DFT results

Measurements on AgInO2 (R-3m) find a band gap of 1.92 eV (α, delafossite). At the TPSS level, delafossite silver indium oxide shows a computed maximum gap around the Fermi energy of 0.327 eV and a computed ε(lowest unoccupied) − ε(highest occupied) of 0.327 eV. According to r²SCAN, Ti3Fe2Ru4Si3 (Imm2) has a mass density of 8.140 g/cm³, an avg. NN distance r_NN of 2.512 Å, a cell parameter a of 4.151 Å, a cell length b of 12.45 Å, a c-axis lattice parameter of 5.874 Å and an average distance between Fe and its 8 nearest neighbours of 2.529 Å. At the HSE06 level, Ag₃CuIn₈ (P422) shows a density of states N(E) averaged over approximately E_F ± 0.4 eV of 0.328 states/eV per atom. Measurements on undoped ZnO (P63mc) find a band gap of 3.37 eV (300 K). According to HSE06, a N-for-O substitution in rock-salt zinc oxide (N doping level: 25%) (remark: doubtful: the cells may be in different spin or electronic states, so their differences needn't come from the stated change) has a computed maximum gap around the Fermi energy of 1.065 eV. According to HSE06, the KMgSbCl₆ (11-20) surface (P312) (10.0 Å thick) has a surface energy σ of 0.1 J m⁻². At the HSE06 level, a (100) film of ScAu8Ag2 (about 14 Å thick (on the ordered crystal's own axes), with Cu for the outermost Ag) shows a work function Φ of 4.5 eV. At the MACE-MPA-0 (machine-learned potential) level, Ti3VRh4 (I4/mmm) shows an enthalpy of formation of -0.6 eV per atom. According to HSE06, Y₃Pd₂Al₇ (R-3m) has an incompressibility of 97 GPa. At the MS-B86bl level, Sc₄Pd₂CuGa (R-3m) shows a density of states N(E) averaged over approximately E_F ± 0.4 eV of 0.603 states/eV per atom. According to WC, L10 iron platinum has a computed band-gap energy of 0.0 eV. According to PBEsol, HfIrRhSn (I-4m2) (remark: doubtful: the average over energy may be far from the value at the Fermi level itself, and can even change the other way) has a density of states N(E) averaged over approximately E_F ± 0.4 eV of 0.428 states/eV per atom. According to LDA, a C-for-N substitution in MAX-phase Ti₂GaN (C doping level: 25%) has a density of states N(E) averaged over approximately E_F ± 0.4 eV of 0.432 states/eV per atom. At the r²SCAN level, ordered In₀.₂Al₀.₈N (I4/m) shows a cell volume per atom of 9 Å³/atom. According to r²SCAN+rVV10, the Fe₂CoGe (110) surface (F-43m) (4.0 Å thick) has a largest local magnetic moment (spin contribution) of 3.009 μ_B. At the r²SCAN level, Mg₄Sc₅Al (P4/mmm) shows a density of states N(E) averaged over approximately E_F ± 0.2 eV of 0.903 states/eV per atom. According to SOGGA, a neutral interstitial O atom in Co₅Ge (Cmmm) (36-atom supercell) has a density of states N(E) averaged over approximately E_F ± 0.4 eV of 1.189 states/eV per atom, a spin polarization near E_F of -52.70 %, a total magnetic moment per cell of 39.85 μ_B and a largest local magnetic moment (spin contribution) of 1.658 μ_B. According to HSE06, the (110) surface of MgYPt2 (P4/mmm) (9.8 Å film) has a density of states N(E) averaged over approximately E_F ± 0.2 eV of 0.298 states/eV per atom. At the MS2 level, a neutral Ir vacancy (site 3 of 3) in Sc2Ir3Sn2 (R3m) (28-atom cell) shows a density of states N(E) averaged over approximately E_F ± 0.4 eV of 0.430 states/eV per atom. According to LDA, KRbSn₂S₂O (C2/m) (remark: doubtful: it includes the strain energy of another functional's geometry) has a KRbSn₂O₃–KRbSn₂S₃ mixing energy (R-3m endmembers as reference) of 1.478 meV/atom. At the HISS level, Cd₅Hg₂ZnS₈ (P1) shows a computed maximum gap around the Fermi energy of 2.201 eV and a computed ε(lowest unoccupied) − ε(highest occupied) of 2.201 eV. According to HISS, a free-standing 2D crystal of WMoSSe₃ (P2₁/m) (thickness 1 layer) has an average electron effective mass of 0.37 m₀. At the r²SCAN level, Li substituting for Pd (11-fold site) in Pd2Ge (P31m) (1 in 18) shows a density of states N(E) averaged over approximately E_F ± 0.4 eV of 0.197 states/eV per atom. According to HSE06, an Au-for-Pd substitution (site 3 of 3) in Pd₅In₆ (C2/m) (sublattice concentration 1/15) (remark: doubtful: it includes the strain energy of another functional's geometry) has a ΔE_sub of 1.2 eV. At the EV93 level, the RhGaSb (110) surface (F-43m) (4.3 Å thick) shows a density of states N(E) averaged over approximately E_F ± 0.2 eV of 0.689 states/eV per atom. At the BEEF-vdW level, Ag substituting for Ge in chalcopyrite ZnGeAs2 (I-42d) (1 in 8) (remark: doubtful: it includes the strain energy of another functional's geometry) shows a ΔE_sub of 1.8 eV. At the r²SCAN level, ordered In₀.₃₇₅Ga₀.₆₂₅As (Fmm2) shows a cell parameter a of 8.238 Å, a cell length b of 8.238 Å and a c-axis lattice parameter of 23.39 Å. According to HSE06, the SrAu₂Zn₂ (100) surface (I4/mmm) (4.2 Å thick) (remark: doubtful: the k-mesh, or the interpolation on it, may be too coarse) has a work function Φ of 3.4 eV. At the r²SCAN level, the Nb₅Bi (100) surface (Cmmm) (9.2 Å thick) shows a work function Φ of 4.4 eV. At the r²SCAN level, Lu substituting for La in La2Y2Zr3O12 (R-3) (1 in 4) shows a computed maximum gap around the Fermi energy of 4.561 eV and a computed ε(lowest unoccupied) − ε(highest occupied) of 4.561 eV. According to B1WC, Pb₄SeTe₂S (Cmmm) (remark: doubtful: it includes the strain energy of another functional's geometry) has a Pb₄SeTe₃–Pb₄SeS₃ mixing energy (Cmmm endmembers as reference) of 53.50 meV/atom. According to WC, a N-for-O substitution in Zr₃Al₂O (P4₁32) (sublattice concentration 1/4) (remark: doubtful: it includes the strain energy of another functional's geometry) has a ΔE_sub of 1.6 eV. According to r²SCAN, the ordered Mg₀.₂₅Zn₀.₇₅O (010) surface (P2₁/m) (6.0 Å thick) has an electron affinity (EA) of 4.2 eV.